Formula, Symmetry, Theory, Result, experimental value
lutetium pyrosilicate, "C2/m, no. 12", "MPB, on r2SCAN with the gap of HSE06", shortest wavelength at which a waveguide's dispersion is anomalous 558 nm, -
η-Zr3Zn3O, -, r²SCAN, density 7.32 g/cm³; energy above competing phases 14 meV/atom; cohesive energy 4.55 eV/atom; states at Fermi level 0.60 per eV per atom, -
Mg3Mn2O7, "Cmc21, no. 36", r2SCAN+U, shear modulus 111 GPa; Young's modulus 278 GPa, -
Fe2Co3Ga, P-3m1, r²SCAN, mean ε2 of the transitions between bands from 800 to 2500 nm 18.5; mean absorption of a small sphere in water from 700 to 1350 nm 5.1 μm² per μm³; mean absorption of a small sphere in water from 400 to 700 nm 13.1 μm² per μm³, -
Ga4GeSb2Se, "I-42m, no. 121", r2SCAN+rVV10, lattice thermal conductivity in its best direction at 300 K by the Boltzmann equation in r2SCAN 10.08 W/(m K), -
chalcopyrite AGSe, -, Boltzmann equation in r2SCAN, "share of the lattice thermal conductivity that is tunnelling between modes at 300 K by the Boltzmann equation in r2SCAN 15.00 %; ratio of the best direction's lattice thermal conductivity to the worst's at 300 K by the Boltzmann equation in r2SCAN 1.14; lattice thermal conductivity in its worst direction at 300 K by the Boltzmann equation in r2SCAN 0.77 W/(m K); mean width of the phonons, as a share of their frequency, at 300 K by the Boltzmann equation in r2SCAN 5.10 %; mean lattice thermal conductivity in r2SCAN at 300 K 0.83 W/(m K)", "thermal conductivity 0.011 W/(cm K) (chalcopyrite, single crystal)"
Nd2EuS4, I-42d, "r2SCAN with independent particles and HSE06's gap, at long wavelengths", long-wave birefringence by independent particles 0.041; long-wave refractive index by independent particles 2.72, -
double perovskite La2MgSnO6, -, HSE06 with independent particles, Abbe number on HSE06's bands 47.6; electronic permittivity by independent particles on HSE06's bands 3.80, -